Q: What does r²SCAN+rVV10 give for a free-standing (101) slab of polar orthorhombic (Pca21) HfO2 with 8 cation layers (uncapped film with its in-plane lattice relaxed, polar direction c, areas of the unrelaxed cut, sides named by that cut's polarization) (remark: not checked against measurements; the film left that phase as it relaxed, and what it became depends on the search)?
A: The mean cation Bader charge in cation layer 1 (counted from the polarization's positive face) is 2.58 e, the mean cation Bader charge in cation layer 2 (counted from the polarization's positive face) is 2.64 e, the mean cation Bader charge in cation layer 3 (counted from the polarization's positive face) is 2.65 e, the mean cation Bader charge in cation layer 4 (counted from the polarization's positive face) is 2.65 e, the mean cation Bader charge in cation layer 5 (counted from the polarization's positive face) is 2.65 e and the mean cation Bader charge in cation layer 6 (counted from the polarization's positive face) is 2.65 e.

Task: estimate the r²SCAN+rVV10 result for a substrate-free brookite-type TiO2 film ((001) orientation, 6 cation layers) (indexed with a = 9.2 Å, b = 5.4 Å, c = 5.1 Å, 2 × (O → NH) per 50 Å² on each surface) (remark: not checked against measurements).
Answer: mean cation Bader charge in cation layer 1 (counted from the surface, mean of both faces) 2.24 e, mean cation Bader charge in cation layer 2 (counted from the surface, mean of both faces) 2.32 e and mean cation Bader charge in cation layer 3 (counted from the surface, mean of both faces) 2.35 e

Task: estimate the r²SCAN+rVV10 result for a free-standing (001) slab of polar orthorhombic (Pca21) ZrO2 with 2 cation layers ([001] polar axis, fluorine replacing oxygen 2 for 1, 2 O replaced per 27 Å² on each face, face polarity from the unrelaxed cut) (remark: not checked against measurements; the film left that phase as it relaxed, and what it became depends on the search).
Answer: mean cation Bader charge in cation layer 1 (counted from the polarization's positive face) 2.79 e and mean cation Bader charge in cation layer 2 (counted from the polarization's positive face) 2.79 e

Task: estimate the r²SCAN+rVV10 result for a freestanding (100)-oriented monoclinic Hf0.5Zr0.5O2 (P21/c) thin film with a thickness of 6 cation layers (layered Hf/Zr ordering, 1 adsorbed H2O per face, 27 Å² surface cell) (remark: not checked against measurements).
Answer: mean cation Bader charge in cation layer 1 (counted from the surface, mean of both faces) 2.63 e, mean cation Bader charge in cation layer 2 (counted from the surface, mean of both faces) 2.66 e and mean cation Bader charge in cation layer 3 (counted from the surface, mean of both faces) 2.66 e

Q: What does r²SCAN+rVV10 give for an unsupported w-AlN(11-20) film (P6_3mc, 8 cation layers) (clean surface) (remark: not checked against measurements)?
A: The mean cation Bader charge in cation layer 1 (counted from the surface, mean of both faces) is 2.35 e, the mean cation Bader charge in cation layer 2 (counted from the surface, mean of both faces) is 2.42 e, the mean cation Bader charge in cation layer 3 (counted from the surface, mean of both faces) is 2.41 e and the mean cation Bader charge in cation layer 4 (counted from the surface, mean of both faces) is 2.42 e.

Task: estimate the r²SCAN+rVV10 result for an unsupported 6-cation-layer slab model of the (11-20) surface of α-Al2O3 (corundum, R-3c) (orientation referred to a 4.8 Å × 4.8 Å × 13.0 Å cell, in-plane strain εxx = εyy = -2%, uncovered faces) (remark: not checked against measurements).
Answer: mean cation Bader charge in cation layer 1 (counted from the surface, mean of both faces) 2.50 e, mean cation Bader charge in cation layer 2 (counted from the surface, mean of both faces) 2.51 e and mean cation Bader charge in cation layer 3 (counted from the surface, mean of both faces) 2.52 e

Q: What does r²SCAN+rVV10 give for an unsupported w-GaN(11-20) film (P6_3mc, 10 cation layers) (surface loading of 3 HF for every 29 Å² of each face) (remark: not checked against measurements; some molecules are loosely bound and turn easily; sensitive to the arrangement of H)?
A: The mean cation Bader charge in cation layer 1 (counted from the face with the higher vacuum level) is 1.78 e, the mean cation Bader charge in cation layer 2 (counted from the face with the higher vacuum level) is 1.64 e, the mean cation Bader charge in cation layer 3 (counted from the face with the higher vacuum level) is 1.62 e, the mean cation Bader charge in cation layer 4 (counted from the face with the higher vacuum level) is 1.62 e, the mean cation Bader charge in cation layer 5 (counted from the face with the higher vacuum level) is 1.62 e and the mean cation Bader charge in cation layer 6 (counted from the face with the higher vacuum level) is 1.62 e.